Simulation summary

compound; space group; system; functional; remark; result
NbS2; -; sheet; rev-vdW-DF2; -; "density of states within about 0.2 eV of the Fermi energy 0.885 states/eV per atom; mean in-plane stiffness (2D Young's modulus) 91.64 N/m"
ZrTe2; P-3m1; -; PBE+D2; -; "density of states within about 0.2 eV of the Fermi energy 0.334 states/eV per atom; avg. Fermi velocity vF 5.375 10⁵ m/s"
TiMoS4; P-6m2; lattice parameters set to ZrMoS4 values; LDA (VWN); doubtful; density of states within about 0.2 eV of the Fermi energy 0.280 states/eV per atom
HfSnSe4; P-4m2; -; PW91; -; density of states within about 0.2 eV of the Fermi energy 0.212 states/eV per atom